DFT results

According to ωB97M-V/C-PCM//B3LYP-D4, the aqueous cleavage of the Si-N bond of Si(OH)2F-NHSiH3 (a cluster model of silicon nitride) by HF with H3PO4 (3 further explicit waters, etchant at 1 mol/L, its parts already together, associative path) (remark: this method missed its lab check) has a ΔG(separated reactants → reactant complex) at 25 °C of 20.7 kJ mol⁻¹, a Gibbs energy of activation Δ‡G for TS1 measured from the isolated reactants (formation of the Si-O bond, 25 °C) of 57.6 kJ mol⁻¹, a G_rel of the 1st intermediate (adduct, T = 25 °C, referenced to separated reactants) of 10.7 kJ mol⁻¹, a ΔG_TS2 (Si-F bond forming + H transfer, T = 25 °C, relative to the free reactants) of 54.5 kJ mol⁻¹, a G(INT2, adduct) − G(separated reactants) at 25 °C of -11.5 kJ mol⁻¹ and a Gibbs free energy change from the isolated reactants to transition state 3 (silicon–oxygen bond scission) at 25 °C of 11.6 kJ mol⁻¹.

At the PBE0-D3(BJ)/SMD//B3LYP-D4 level, Sn(OH)3–OSn(OH)3 + H2O (aqueous Sn–O cleavage, SnO2 cluster model) (3 further explicit waters, in pure water, hydrolysis) (remark: this method missed its lab check; includes the metal's uptake of water; the metal may hold too few waters; forms with a further bridge, which can be much lower, were left out) shows a ΔG(separated reactants → reactant complex) at 25 °C of -75.3 kJ mol⁻¹, a ΔG‡ (Sn–O cleavage, 25 °C, vs. separated reactants) of -31.2 kJ mol⁻¹ and a free energy of the product complex with respect to the isolated reactants at 25 °C of -46.3 kJ mol⁻¹.

At the r²SCAN-D4/SMD//B3LYP-D4 level, the aqueous cleavage of the Si-N bond of SiF3-NHSiH3 (a cluster model of silicon nitride) by HF (1 further explicit water, etchant at 1 mol/L, associative path) (remark: this method missed its lab check) shows a ΔG(separated reactants → reactant complex) at 25 °C of 21.7 kJ mol⁻¹, a ΔG at 25 °C from the separated reactants to the first transition state (Si–F bond formation with hydrogen transfer) of 24.0 kJ mol⁻¹, a G_rel of the 1st intermediate (adduct, T = 25 °C, referenced to separated reactants) of 21.3 kJ mol⁻¹, a Gibbs energy ΔG of transition state 2 (transfer of hydrogen) relative to the infinitely separated reactants at 25 °C of 41.8 kJ mol⁻¹, a G(INT2, adduct) − G(separated reactants) at 25 °C of -33.2 kJ mol⁻¹ and a Gibbs energy of the third activated complex (Si-O bond forming) minus the summed Gibbs energies of the individual reactants at 25 °C of -22.8 kJ mol⁻¹.

According to ωB97M-V/C-PCM//B3LYP-D4, the aqueous cleavage of the Si-P bond of SiH2(OH)-PH2 (a cluster model of phosphorus-doped silicon) by HF2⁻ with NH4⁺ (3 further explicit waters, etchant at 1 mol/L, its parts already together, associative path) (remark: this method missed its lab check) has a ΔG(separated reactants → reactant complex) at 25 °C of 22.1 kJ mol⁻¹, a ΔG‡(TS1) relative to separated reactants (Si–F formation + 2 H transfers, 25 °C) of 59.3 kJ mol⁻¹, a G(adduct intermediate) − G(separated reactants) at 25 °C of 39.2 kJ mol⁻¹, a free energy of the second transition state (Si–P bond breaking and 2 hydrogen transfers) with respect to the isolated reactants at 25 °C of 61.9 kJ mol⁻¹ and a free energy of the product complex with respect to the isolated reactants at 25 °C of -80.6 kJ mol⁻¹.